First-principles data

- CaZn2Si2 (I4/mmm, tetragonal): LDA density of states within about 0.2 eV of the Fermi level 0.206 states/eV per atom
- WV2S2Se4 (Cm): rev-vdW-DF2 density of states within about 0.2 eV of the Fermi level 0.508 states/eV per atom
- Hf2RhCu3Al2 (P3m1, trigonal): HSE06 density of states within about 0.2 eV of the Fermi level 0.410 states/eV per atom
- MnFe2Pt2Pd5 (P4mm), on the lattice of MnFe2Pt2Ni5: PBEsol density of states within about 0.2 eV of the Fermi level 0.954 states/eV per atom, spin polarisation near the Fermi level 5.13 %, largest spin moment on one atom 2.639 μB
- Pd4Ag5 (C2/m, monoclinic): HSEsol density of states within about 0.2 eV of the Fermi level 0.208 states/eV per atom
- L10 AuCu, +1.6% [110] uniaxial strain, lateral dimensions fixed: TPSS density of states within about 0.2 eV of the Fermi level 0.305 states/eV per atom, energy relative to the unstrained cell 1.237 meV/atom, uniaxial stress, positive in tension 3.206 GPa
- WAs2 (Cmc21): HSE06 density of states within about 0.2 eV of the Fermi level 0.115 states/eV per atom
- Zr3AlN (Cmcm, orthorhombic), +1% [010] uniaxial strain: r²SCAN+rVV10 density of states within about 0.2 eV of the Fermi level 0.530 states/eV per atom, energy relative to the unstrained cell 0.958 meV/atom, uniaxial stress, positive in tension 1.754 GPa